Simulation summary

r2SCAN+SOC run on hP12-tungsten diboride, gold-on-tungsten substitution, 6.25% Au substitution finished: mean density of states in a window of roughly ±0.4 eV centred on E_F = 0.261 states/eV per atom
HISS run on RbAuSe (#63), (100) face, film 13.5 angstroms in thickness finished: theoretical direct band gap = 2.904 eV
rVV10 run on β-tellurium monoiodide, isolated sheet, 2-layer finished: E_vac − E_VBM = 5.85 eV
MN12-SX run on Ca3V2O8 (R-3m) finished: theoretical bandgap energy = 5.43 eV [experiment: Ca3V2O8 (R3c): optical gap = 3.5 eV (fundamental absorption boundary, optical absorption)]
PET-MAD-S 1.6 (machine-learned potential) run on La3Zn2 (#139) finished: modulus of rigidity (Hill average) = 12.88 GPa, polycrystalline Young's modulus (Hill) = 34.28 GPa, elastic stiffness coefficient c11 = 49.27 GPa, elastic stiffness coefficient c12 = 29.59 GPa, elastic stiffness coefficient c13 = 29.16 GPa, elastic stiffness coefficient c33 = 35.60 GPa
PET-OMat-S (machine-learned potential) run on LaNi2GeSb (#129), (110) face, film 8.6 angstroms in thickness finished: surface formation energy = 0.98 J/m²
PBEsol run on RuIr (#187), (11-20) face, film 6.8 angstroms in thickness finished: mean density of states in a window of roughly ±0.2 eV centred on E_F = 1.457 states/eV per atom
PET-OMat-S (machine-learned potential) run on TaMnPt2 (#139), (100) face, film 5.8 angstroms in thickness finished: surface formation energy = 2.22 J/m²